First-principles data

Calculations on antisite disorder in cubic cobalt monosilicide (CoSi) (space group P2<sub>1</sub>3) (long-range order parameter 0.90, where 1 is ordered and 0 random, begun with parallel moments) with r2SCAN on PBEsol geometries (remark: this functional tends to overestimate metals' moments) yield a mean absolute local magnetic moment of 0.09 μB and a max. abs. site magnetic moment of 1.89 μB.